With r²SCAN on HSE06 geometries, we obtain for a defect pair of a Hf substitutional on Al and a Si substitutional on Al in theta-aluminium oxide in C2/m (charge +1, spin 1/2, on the Al site with 4 O at a mean 1.77 Å and the Al site with 6 O at a mean 1.93 Å, about Cs symmetry, nucleus: Al with 6 O at 1.81 to 2.00 Å, 3.05 Å from the atom with the most spin, mean of 2 alike) (remark: this charge is never the stable one; the isotropic part lacks core polarization) a ²⁷Al isotropic hyperfine coupling constant of 66.6 MHz and a ²⁷Al anisotropic hyperfine constant b (A∥ = a + 2b) of 1.75 MHz.
With binary-encounter-Bethe (BEB) theory on G0W0 levels//ωB97X-D3(BJ), we obtain for gaseous AlH2Ph (name: dihydrido(phenyl)aluminium) (remark: not checked against measurements) an electron energy at the peak of the ionisation cross section of 67 eV.
With r²SCAN+rVV10//rev-vdW-DF2, we obtain for Ir(CH2CHCH2)3(a) → Ir(CH2CHCH2)2(CH2CCH2)(a) + H(a) on the Ir(111) surface with a preadsorbed oxygen density of 7.4 atoms/nm² (in-plane cell area 1.61 nm²) (remark: the same calculation in rev-vdW-DF2 missed its lab check on clean surfaces' barriers; the barrier may be far too high, as the path may not begin at the reactant's lowest pose; it binds differently on the clean surface) a ΔETS relative to the clean surface (gas-phase reference for both) of 0.43 eV.
With hybrid DFT (HSE06), we obtain for Li in an interstitial position in boron carbide in Cm (remark: the carriers may be the host's own; a lower state may be missing; a further charge may be stable; this method missed its lab check) an only stable charge state of 1 e.
With DFT (r2SCAN), we obtain for an O atom (bonded to 3 In and 1 Ga; to 3 In without the defect; 3.01 Å from the defect) at interstitial H (charge -1; as H on metal; nearest metals Zn at 1.6 Å, In at 1.9 Å, In at 3.1 Å, In at 3.3 Å and Zn at 3.5 Å) in amorphous phase of In-Ga-Zn-O with 2:1:3 cation stoichiometry (remark: such values missed their lab check; a learned potential made the glass; usually not the lowest form at this charge) an oxygen-17 quadrupolar coupling C_Q of -1.89 MHz and an EFG tensor asymmetry of 0.18.
Calculations on one sulfur atom introduced into the amorphous TiSi structure (mean over supercells, 50 % occupancy of the lowest-energy site vs. ideal triplet S2 gas) with PBEsol on rescaled r²SCAN geometries (remark: not checked against measurements; a site's energy may be too low, if the glass itself settled; a most stable site has a host atom moved to another place, and a lower one may have been missed; a learned potential made the glass) yield a base-10 logarithm of the gas pressure in bar at 25 °C of -77.9, a base-10 logarithm of the gas pressure in bar at 100 °C of -60.2 and a base-10 logarithm of the gas pressure in bar at 400 °C of -29.0.
Calculations on an O atom (bonded to 4 In; 3.60 Å from the defect) at an O vacancy holding one H (charge -1; as H on metal; the missing O was bonded to 3 In; nearest metals In at 2.1 Å, In at 2.2 Å, In at 2.3 Å, Zn at 3.1 Å and Zn at 3.2 Å) in amorphous In-Zn-O with In:Zn = 1:1 with DFT (r2SCAN) (remark: such values missed their lab check; a learned potential made the glass; it may ionize in a larger cell; metals trap two of the electrons, and in HSE06 such forms are almost never as stable as charge +1) yield an oxygen-17 quadrupolar coupling C_Q of 2.52 MHz and an EFG tensor asymmetry of 0.44.
Calculations on Rh(acac)3(ads) → Rh(CH3C(O)CHC(CH2)O)(acac)2(ads) + H(ads) on Si-precovered Rh(211) (4.5 Si/nm²) (1.78 nm² cell, acac: acetylacetonate) with harmonic transition-state theory on optB88-vdW//rev-vdW-DF2 (remark: the same calculation in rev-vdW-DF2 missed its lab check on clean surfaces' barriers; may be too fast, as any rise to the separated fragments isn't counted) yield a log10 of the forward rate constant in s⁻¹ at 200 °C of 7.4, a log10 of the forward rate constant in s⁻¹ at 300 °C of 8.3, a log10 of the forward rate constant in s⁻¹ at 400 °C of 9.0 and a log10 of the fraction of gas-phase collisions with the surface that lead to reaction at 300 °C of 0.0.